rhombohedral AlBN2 [No. 160], biaxial ε∥ = -2%, (0001) plane; SevenNet-l3i5 (machine-learned potential); minimum optical phonon frequency ω_min at the Γ point (imaginary modes negative): 277.0 cm^-1
orthorhombic MnPtNi2 [No. 25]; SevenNet-0 (machine-learned potential); minimum optical phonon frequency ω_min at the Γ point (imaginary modes negative): 30.48 cm^-1
HfZrN2 [P4/mmm], +2% uniaxial strain along [100], other dimensions held; r2SCAN; minimum optical phonon frequency ω_min at the Γ point (imaginary modes negative): 171.1 cm^-1
hexagonal AgCo [No. 187]; PET-OMat-S (machine-learned potential); minimum optical phonon frequency ω_min at the Γ point (imaginary modes negative): 84.42 cm^-1
PbSnSe2 [R-3m], on the lattice of PbSnS2; PBE; minimum optical phonon frequency ω_min at the Γ point (imaginary modes negative): 73.24 cm^-1
orthorhombic Ti4Ga3Al [No. 47]; MACE-MPA-0 (machine-learned potential); minimum optical phonon frequency ω_min at the Γ point (imaginary modes negative): 104.5 cm^-1
NiSi2 [Fm-3m]; SevenNet-l3i5 (machine-learned potential); minimum optical phonon frequency ω_min at the Γ point (imaginary modes negative): 262.9 cm^-1
rhombohedral ScInN2 [No. 166], +1% (0001) biaxial strain, out-of-plane dimension fixed; PBE; minimum optical phonon frequency ω_min at the Γ point (imaginary modes negative): 92.90 cm^-1; relative permittivity εr (electronic contribution, averaged over directions): 10.15; direction-averaged n(0): 3.185
orthorhombic SnSi7 [No. 25]; PBE; minimum optical phonon frequency ω_min at the Γ point (imaginary modes negative): 79.87 cm^-1
rhombohedral niobium(IV) selenide (NbSe2) [No. 166], keeping the NbS2 lattice; PBE+D3(BJ); minimum optical phonon frequency ω_min at the Γ point (imaginary modes negative): 158.3 cm^-1
monoclinic bismuth tribromide (BiBr3) [No. 12]; PBE+D3(BJ); minimum optical phonon frequency ω_min at the Γ point (imaginary modes negative): 35.30 cm^-1; relative permittivity εr (electronic contribution, averaged over directions): 4.829; direction-averaged n(0): 2.197
gamma-GaSe [R3m], -1% biaxial strain in the (0001) plane; PBE+D3(BJ); minimum optical phonon frequency ω_min at the Γ point (imaginary modes negative): 53.50 cm^-1
orthorhombic boron nitride (BN) [No. 42], biaxial ε∥ = +2.4%, (010) plane; LDA; minimum optical phonon frequency ω_min at the Γ point (imaginary modes negative): 742.4 cm^-1
antimony tritelluride (Sb2Te3), sheet, +1% in-plane biaxial strain; PBE; minimum optical phonon frequency ω_min at the Γ point (imaginary modes negative): 44.19 cm^-1
cubic Li2AuGa [No. 216], at p = 5 GPa; r2SCAN+SOC; minimum optical phonon frequency ω_min at the Γ point (imaginary modes negative): 152.4 cm^-1
cubic PtPbSi [No. 216]; SevenNet-l3i5 (machine-learned potential); minimum optical phonon frequency ω_min at the Γ point (imaginary modes negative): 31.93 cm^-1
Au3PdSn4 [P2/m]; PET-OMat-S (machine-learned potential); minimum optical phonon frequency ω_min at the Γ point (imaginary modes negative): 29.93 cm^-1
rutile stannic oxide [No. 136], at p = 4 GPa; PBE; minimum optical phonon frequency ω_min at the Γ point (imaginary modes negative): 44.96 cm^-1
trigonal HgZnS2 [No. 156], +0.8% uniaxial deformation along [0001]; PET-MAD-S 1.6 (machine-learned potential); minimum optical phonon frequency ω_min at the Γ point (imaginary modes negative): 38.20 cm^-1
GeSe, sheet, +1.5% biaxial strain in its plane; PET-OMat-S (machine-learned potential) (remark: doubtful: it relaxed to a cell whose proportions differ from the given one's by over 8%); minimum optical phonon frequency ω_min at the Γ point (imaginary modes negative): 22.47 cm^-1
cubic perovskite lead titanium oxide; PBE; minimum optical phonon frequency ω_min at the Γ point (imaginary modes negative): -181.3 cm^-1; relative permittivity εr (electronic contribution, averaged over directions): 8.534 [observed: PbTiO3 (P4mm): electronic permittivity 6.25]
trigonal Cd2Ga2O5 [No. 164], at p = 4 GPa; LDA; minimum optical phonon frequency ω_min at the Γ point (imaginary modes negative): 57.92 cm^-1
C, sheet, +1.2% biaxial strain in its plane; CHGNet 0.3.0 (machine-learned potential); minimum optical phonon frequency ω_min at the Γ point (imaginary modes negative): 488.2 cm^-1
tetragonal PtRu2 [No. 139]; PBE; minimum optical phonon frequency ω_min at the Γ point (imaginary modes negative): 113.1 cm^-1